DFT results

We ran DFT-PBEsol on hexagonal HfBaSi3O9 (P-6c2) (+1.6% biaxial strain in the (0001) plane, other dimensions held) and found that its CBM effective mass is 0.55 mₑ.
We ran DFT-PBEsol on AgLiF<sub>2</sub> (Cm) ([100] axis strained uniaxially by -1.6%) and found that its volume is 11.5 Å^3/atom.
When HfGeSi2O8 (I-4m2) is calculated with WC, the heat of formation is -2.62 eV per atom.
When InSc<sub>2</sub>Y<sub>9</sub>N<sub>12</sub> (C2/m) (uniaxial strain ∥ [001]: +3%, transverse dimensions constant) is calculated with DFT-PBE, the computed direct band gap is 1.024 eV.
We ran PBE+D3(BJ) on ordered AlP<sub>0.5</sub>As<sub>0.5</sub> (R3m) ((0001)-plane biaxial strain: +2%) and found that its computed direct band gap is 1.877 eV.
When HfC (P6<sub>3</sub>mc) is calculated with revTPSS, the volume is 14.2 Å^3/atom.
When Zn<sub>5</sub>MgO<sub>6</sub> (P3m1) (+2% (0001) biaxial strain, out-of-plane dimension fixed) is calculated with DFT-PBE, the direction-averaged hole mass m<sub>h</sub> (harmonic mean) is 0.647 mₑ.
We ran MEAM (force field) on CoFe<sub>3</sub> (Cmmm) and found that its volume is 11.6 Å^3/atom.
We ran MACE-MPA-0 (machine-learned potential) on Ti3SiGe4 (P-43m) and found that its heat of formation is 0.48 eV per atom.
We ran revPBE on a sheet of WMoTe4 (+1% biaxial strain in its plane) and found that its electronic density of states near the Fermi level (within about 0.2 eV) is 0.179 states/eV per atom.
When ScBN<sub>2</sub> (P-6m2) is calculated with DFT (LDA), the lowest zone-center optical phonon frequency (negative if imaginary) is -495.3 cm^-1.
We ran DFT-PBE on ordered Sn<sub>0.25</sub>Si<sub>0.75</sub>O<sub>2</sub> (R3m) (P = 1.5 GPa) and found that its volume is 19.6 Å^3/atom.